Within rev-vdW-DF2, the reaction Ti(CH3CH(CH3)O)* + H* → Ti* + CH3CH(CH3)OH* on N/Ti-terminated TiN(100) (remark: the saddle is only one stage's, and another may be higher; DFT didn't follow the whole path) is found to have a d_TS(Ti-O), breaking bond of 2.65 angstrom, a d_TS(O-H), forming bond of 0.99 angstrom, an absolute value of the transition-state imaginary frequency, frozen slab of 26 cm⁻¹, a Q_ads^TS (Bader, net) of 0.71 e and a ΔE_ZPE‡ for the forward reaction of 0.15 eV.